Calculated properties

Q: What does r²SCAN give for a Hf atom (bonded to 6 O at 1.94 to 2.23 Å; 2.9 Å from the defect's centre; 3.0 Å into the monoclinic HfO2(010) from the electrode's outer plane) at H on O's site (2.0 Å into the monoclinic HfO2(010) from the electrode's outer plane) in a stack of monoclinic HfO2(010) slab contacted on both sides by TiN(001), with a surplus of 7.5 O atoms nm⁻² (remark: one small model of the interface; includes a wider rearrangement of the stack; atoms move off their sites)?
A: The net atomic charge of Hf from Bader analysis of the ground state is 2.69 e and the electron gain on the core-hole atom in bands within about 1 eV of the Fermi level is 0.15.

Q: What does RPBE//rev-vdW-DF2 give for Al(CH2CHCH2)I2_ads → Al(CH2CHCH2)I_ads + I_ads on aluminum-terminated Ni2Al3(10-11) (remark: this method puts whole depositions too far uphill)?
A: The reaction energy E_rxn, non-interacting separate adsorbates is -0.49 eV.

Task: estimate the DD-PBE0 on HSE06 geometries result for tin at a substitutional site adjacent to interstitial nickel in c-Si (charge +1, spin 1/2, about Cs symmetry, nucleus: Si with 4 Si at 2.36 Å, 5.9 Å from the atom with the most spin, mean of 2 alike) (remark: sensitive to the k-mesh).
Answer: Voronoi atomic spin population ρ 0.017 electrons

Q: What does PBEsol ΔSCF on r2SCAN+rVV10 geometries give for a Co atom (bonded to N and 3 C) of intact adsorbed Co(CO)3(NO) on (-111)-oriented monoclinic HfO2 after surface hydroxylation (2.3 × 10¹⁴ terminal and 2.3 × 10¹⁴ bridging OH groups/cm²) (coverage 0.76 per nm²) (remark: its lab check passed, but had no case like this; its calibration, in a metal, may not carry over; a bond of the surface opens; less sure for a transition metal in a compound)?
A: The BE(Co 2p3/2) relative to E_vac of the surface prior to adsorption (single-line experimental calibration) is 785.87 eV.

Q: What does a mean-field microkinetic model on RPBE//rev-vdW-DF2 (worse than guessing on published processes) give for thermal atomic layer deposition of Ir by exposing Ir(211) to (η⁵-C₅H₅)Ir(C₂H₄)₂, O2 and H2 in that order (doses: 10 Pa for 2 s then 100 Pa for 10 s then 100 Pa for 10 s, with 5 s purges) (remark: this model missed its lab check; every site acts as a step edge in the model; the precursor already loosens a ligand as it lands; the model has no sink for the precursor's carbon, so any that stays limits growth; no sign that the precursor is stable; near this end, etching may be this functional's error)?
A: The maximum deposition temperature within the ALD window, scanned from 50 to 400 °C is 150 °C.

Task: estimate the transition-state theory on PBEsol with r2SCAN+rVV10's prefactor result for a single Bi adatom at a close-packed step of Cu(100) (remark: the same calculation in r2SCAN+rVV10 missed its lab check on barriers).
Answer: step-edge diffusion hop rate per path along the lower side of the step at 25 °C 1.4e+08 s⁻¹, step-edge diffusion hop rate per path along the lower side of the step at 100 °C 8.7e+08 s⁻¹, step-edge diffusion hop rate per path along the lower side of the step at 250 °C 7.3e+09 s⁻¹ and step-edge diffusion hop rate per path along the lower side of the step at 400 °C 2.4e+10 s⁻¹

Q: What does PBEsol on HSE06 geometries give for magnesium incorporated on the titanium sublattice adjacent to an oxygen monovacancy in rutile (TiO2) (charge -1, spin 1/2, about C1 symmetry, nucleus: Ti with 6 O at 1.97 to 2.05 Å, with the most spin) (remark: hardly checked against measurements for such a metal; much of the isotropic part may be the PAW potential's error; the orbital term is left out, and may be large)?
A: The ⁴⁷Ti isotropic hyperfine coupling constant is 10.8 MHz.

Q: What does r2SCAN ΔSCF on r2SCAN+rVV10 geometries give for an N atom (in C3H8N; bonded to 2 C, and to Ti of the surface) of the adsorbed product of the step Zr(NEtMe)4 → Zr(NEtMe)3* + NEtMe* on clean TiN(100) (coverage 0.86 per nm²) (remark: its lab check passed, but had no case like this; the product may have lower forms; the hole is probably overscreened in this small cell)?
A: The N 1s core-level binding energy (CLBE, Fermi-level reference, aligned to one measured peak) is 397.92 eV, the N 1s BE shift from the substrate signal is 0.71 eV and the N 1s XPS shift due to final-state effects, measured from the substrate's own peak is 0.98 eV.